First-principles data

According to LAK on r2SCAN geometries, an O atom (bonded to 1 Ga and 2 Zn at 1.82 to 1.98 Å) in low-density a-InGaZnO4 model with ρ = 5.53 g·cm⁻³ (quenched structure 7, no defects) (remark: such values missed their lab check; a learned potential made the glass) has an electric quadrupole coupling constant C_Q of the O-17 nucleus of 5.21 MHz.